Simulation summary

crystal	space group	observed	functional	remark	result
monoclinic Ca8Ag2Au	C2/m	-	r²SCAN	metallic, and in good metals electrons carry most of the heat	K/μ 2.98; longitudinal sound velocity 3.27 km/s; transverse speed of sound 1.58 km/s; mean sound velocity vm 1.77 km/s; Debye characteristic temperature 162 K; minimum lattice thermal conductivity κ_min 0.34 W/mK
monoclinic CeV2F8	C2/m	-	r²SCAN+U	-	magnetization M 0.09 Bohr magnetons per atom
orthorhombic Zr4C2As	Cmcm	-	r²SCAN	-	average Bader volume of Zr 14.4 Å3; average Bader volume of C 15.5 Å3; average Bader volume of As 25.3 Å3
monoclinic AgTe2S	Cm	-	r²SCAN+rVV10	-	g(EF) 0.32 per eV per atom
trigonal Rb2CuVCl6	P-3m1	-	r²SCAN+U+rVV10	-	number of 4p electrons per rubidium atom in filled states 6.0; centre of gravity of the occupied Rb 4p states with respect to the top of the valence band -10.64 eV; number of 3d electrons per copper atom in filled states 9.8; centre of gravity of the occupied Cu 3d states with respect to the top of the valence band -0.95 eV; number of 3d electrons per vanadium atom in filled states 3.4; centre of gravity of the occupied V 3d states with respect to the top of the valence band -2.88 eV
rhombohedral Mg16IrAl12	R3m	-	r²SCAN	-	mean Bader charge on magnesium atoms 1.40 e; mean Bader charge on iridium atoms -3.84 e; mean Bader charge on aluminum atoms -1.54 e
monoclinic C22H18Cl4O4	C2/m	-	HSE	-	calculated smallest direct band-gap energy Eg,dir 0.72 eV; calculated fundamental gap including spin–orbit effects 0.71 eV
orthorhombic SiO2	Cmcm	SiO2 (amorphous): refractive index = 1.46 (infrared); SiO2 (phase not stated): electronic permittivity = 2.3 (from n squared), size of the birefringence = 0.009	r²SCAN shifted to the HSE06 gap	-	refractive index extrapolated to infinite wavelength 1.38; electronic dielectric constant 1.91; 589 nm refractive index 1.39; long-wavelength refractive-index anisotropy 0.001; 589 nm birefringence 0.001; Abbe number (νd) 87
orthorhombic NiIr5Zn6	Cmmm	-	r²SCAN	-	ε2^inter(0.5 eV) 64; ε2^inter(0.75 eV) 29; ε2^inter(1 eV) 17; ε2^inter(1.25 eV) 12; ε2^inter(1.5 eV) 10; ε2^inter(2 eV) 12
tetragonal MgNi4Sn6	I-42m	-	r²SCAN	-	unscreened free-carrier plasma energy ħω_p 3.97 eV; lowest principal unscreened plasma frequency 3.34 eV; position of the lowest plasmon resonance 14.30 eV; opaque-surface solar absorptance α_sol 38 %; fraction of daylight transmitted by a 10-nm-thick film 23 %; hyperbolic bandwidth 0.00 eV
monoclinic Ag2Au2Zn3	C2/m	-	r²SCAN	-	total DOS at the Fermi energy calculated with SOC 0.26 per eV per atom
Cu4In3AlSe8	P1	-	r²SCAN	-	single-crystal elastic constant C24 9.5 GPa; single-crystal elastic constant C25 -0.1 GPa; single-crystal elastic constant C26 0.0 GPa; single-crystal elastic constant C34 -9.9 GPa; single-crystal elastic constant C35 -0.2 GPa; single-crystal elastic constant C36 -0.1 GPa